DFT results

[DFT-PBEsol] NiCoRu2Ge4 (Cm), (010) surface, 3.7 Å thick film: electronic density of states near the Fermi level (within about 0.2 eV) = 1.021 states/eV per atom